DFT results

We ran LAK on r²SCAN geometries on an O atom (bonded to 2 In and 2 Zn at 1.99 to 2.50 Å) in amorphous InGaZnO₄ quenched at 270 K/ps (defect-free, quenched sample 2) (remark: such values missed their lab check; a learned potential made the glass; the sign means little, as η is near 1) and found that its quadrupole coupling C_Q of ¹⁷O is 3.18 MHz.